With DFT-PBEsol, we obtain for a neutral Zn vacancy (site 3 of 3) in La2Zn4Ga3Sn (P-4m2) (30-atom supercell, referenced to the pure elements) (remark: doubtful) an E_f of 0.4 eV. With DFT-HSE06, we obtain for a neutral Sr vacancy in SrAlVO5 (C2/c) (32-atom supercell, referenced to the pure elements) (remark: doubtful: it includes the strain energy of another functional's geometry) an E_f of 9.6 eV.